InSbSe2Te, two-dimensional structure, at the lattice parameters of BiSbSe2Te / PET-OMat-S+D3(BJ) (machine-learned potential) / lowest optical phonon at the zone centre (negative if imaginary) 25.95 cm⁻¹
Ti2SnO (No. 65) / MACE-MPA-0 (machine-learned potential) / lowest optical phonon at the zone centre (negative if imaginary) 23.26 cm⁻¹
tin ditelluride, two-dimensional structure / rev-vdW-DF2 / lowest optical phonon at the zone centre (negative if imaginary) 66.30 cm⁻¹
InBCO, two-dimensional structure / SevenNet-l3i5 (machine-learned potential) / lowest optical phonon at the zone centre (negative if imaginary) 52.71 cm⁻¹
ScCu2GaO4 (No. 164) / PBE / lowest optical phonon at the zone centre (negative if imaginary) 50.11 cm⁻¹ / mean electronic relative permittivity 5.904
RuIrCo2 (No. 123) / PBEsol / lowest optical phonon at the zone centre (negative if imaginary) 149.6 cm⁻¹
Zr2N2O (No. 11), +3% biaxial strain in (001), no Poisson relaxation / PET-MAD-S 1.6 (machine-learned potential) / lowest optical phonon at the zone centre (negative if imaginary) -81.23 cm⁻¹
MnFePtNi (No. 47) / MACE-MPA-0 (machine-learned potential) / lowest optical phonon at the zone centre (negative if imaginary) 145.7 cm⁻¹